First-principles data

ordered GaSb0.5P0.5 [I-42d] by G₀W₀@r²SCAN, with spin-orbit coupling where it matters, averaged at 300 K, over all directions => mean hole mass by G0W0 0.394 mₑ